First-principles data

HSE06 + spin-orbit coupling gives mobile holes (h⁺) in KAuO2 (potassium aurate(III)) (Pmmm, No. 47) a S at carrier concentration 1e+18 cm⁻³ and T = 600 K of 730 uV/K, a S at carrier concentration 1e+19 cm⁻³ and T = 600 K of 533 uV/K, a S at carrier concentration 1e+20 cm⁻³ and T = 600 K of 341 uV/K and a S at carrier concentration 1e+21 cm⁻³ and T = 600 K of 183 uV/K.

r2SCAN+rVV10 gives Sr3MnAs3 (Pnma, No. 62) (remark: without LO-TO splitting) a highest optical phonon frequency at Γ of 217 cm⁻¹.